Simulation summary

1. HfZrO4 [Pc], C on O's site next to Ga on Hf's site, polar orthorhombic phase, Hf and Zr in alternate (001) planes, charge +3, on the O site with 2 Zr at 2.04 to 2.16 Å and 1 Hf at 2.13 Å: r²SCAN Q_O (Bader, single atom at r = 1.8 Å from the defect centre) -1.28 e, Q_O (Bader, single atom at r = 2.0 Å from the defect centre) -1.28 e, Q_O (Bader, single atom at r = 2.3 Å from the defect centre) -1.33 e, Q_O (Bader, single atom at r = 2.4 Å from the defect centre) -1.30 e, partial charge q from Bader analysis of one O atom 2.5 Å away from the defect center, the lower in signed value of 2 types there -1.38 e, Bader charge on a single O atom at 2.5 Å from the defect centre, the higher of 2 distinct values there -1.26 e
2. a-InGaZnO4 (6.9 OH/nm²), surface O atom (bonded to Ga, and to Al of the adsorbate; accepting an H bond from O; 1.2 Å below the adsorbate-free surface's top heavy atom) beside the adsorbed product of the step O-H* + O-AlEt2* → (O)2AlEt* + C2H6 (earlier: AlEt3 monomer binds at O-H and loses Et as C2H6), at a coverage of 0.86/nm²: r2SCAN on r2SCAN+rVV10 geometries (remark: one small patch, and a learned potential made the glass; the surface is metastable, as it has a lower form; the product may have lower forms) ground-state q_Bader(O) -1.46 e, Bader charge of O with the core hole (hole charge included) -0.85 e
3. amorphous Ta2O5 with 4.7 OH per nm², surface O atom (bonded to Ta, and to Al of the adsorbate; 1.2 Å below the adsorbate-free surface's top heavy atom) beside the adsorbed product of the step O-H* + AlEt3 → O-AlEt2* + C2H6, coverage 0.79 per nm²: r2SCAN on r2SCAN+rVV10 geometries (remark: one small patch, and a learned potential made the glass; the surface is metastable, as it has a lower form; the product may have lower forms) ground-state q_Bader(O) -1.27 e, Bader charge of O with the core hole (hole charge included) -0.77 e
4. clean rutile TiO2(110), surface O atom (bonded to H and 2 Ti; donating an H bond to N; level with the adsorbate-free surface's top heavy atom) beside the adsorbed product of the step NH3 → NH2* + H* (NH3 dissociates at a bond to H), at a coverage of 0.87/nm²: r2SCAN on r2SCAN+rVV10 geometries (remark: the product may have lower forms) ground-state q_Bader(O) -1.30 e, Bader charge of O with the core hole (hole charge included) -0.83 e
5. α-quartz germanium dioxide [P3121], silicon–silicon complex (SiGe–SiGe), charge state 0: r²SCAN Q_O (Bader, single atom at r = 3.0 Å from the defect centre) -1.26 e, mean QTAIM charge q(Ge) of 2 atoms 3.5 Å from the centre of the defect 2.53 e, mean QTAIM charge q(Ge) of 2 atoms 3.8 Å from the centre of the defect 2.54 e, Q_Ge (Bader, single atom at r = 4.1 Å from the defect centre) 2.54 e, Q_Ge (Bader, single atom at r = 4.5 Å from the defect centre) 2.54 e
6. amorphous Al2O3 with 7.2 OH per nm², surface O atom (bonded to Al, and to Hf of the adsorbate; level with the adsorbate-free surface's top heavy atom) beside reacted Hf(NEt2)4 (turned into C16H41HfN4 (with H from the slab, on O)), coverage 0.45 per nm²: r2SCAN on r2SCAN+rVV10 geometries (remark: one small patch, and a learned potential made the glass; the surface is metastable, as it has a lower form; other products may be lower) ground-state q_Bader(O) -1.43 e, Bader charge of O with the core hole (hole charge included) -0.82 e
7. amorphous Si3N4 with 4.3 F and 4.3 NH per nm², O atom (in O2; bonded to O, and to N of the surface) of reacted O2 (split into O (on N) and O (on Si)), coverage 0.86 per nm²: r2SCAN on r2SCAN+rVV10 geometries (remark: one small patch, and a learned potential made the glass; the surface is metastable, as it has a lower form; other products may be lower) ground-state q_Bader(O) -0.25 e
8. a-HfO2 (6.7 OH/nm²), surface O atom (bonded to 2 Hf, and to Hf of the adsorbate; 1.4 Å below the adsorbate-free surface's top heavy atom) beside the adsorbed product of the step O-Hf(NEtMe)3* + H2O → O-Hf(NEtMe)2(OH)* + HNEtMe (earlier: Hf(NEtMe)4 binds at O-H and loses NEtMe as HNEtMe), at a coverage of 0.84/nm²: r2SCAN on r2SCAN+rVV10 geometries (remark: one small patch, and a learned potential made the glass; the product may have lower forms) ground-state q_Bader(O) -1.31 e, Bader charge of O with the core hole (hole charge included) -0.79 e